DFT results

Compound  Space group  Case  Method  Remark  E − E(Pmn21 ordering) [meV atom⁻¹]
ordered Sn0.5Si0.5O2  Pmn21  Pm configuration, 33% heteroatomic pairs  DFT (PBE)  doubtful: it includes the strain energy of another functional's geometry  0.018